First-principles data

formula, symmetry, system, method, result
FeNiB2, Pmn2_1, +4.5% shear strain between [001] and [010], PET-MAD-S 1.6 (machine-learned potential), energy relative to the unstrained structure 5.453 meV per atom; tangential stress 5.030 GPa
indium(III) antimonide-I, -, +0.5% uniaxial strain along [111], PET-MAD-S 1.6 (machine-learned potential), "energy relative to the unstrained structure 0.240 meV per atom; σ (uniaxial, tension positive) 0.397 GPa"